First-principles data

PbSi6C4Ge3 [R3m], fixed SnSi6C4Ge3 cell | AM05 | theoretical electronic band gap 0.0 eV
ordered Cd0.5Hg0.5Te [P3m1] | r²SCAN+rVV10 | theoretical electronic band gap 0.2 eV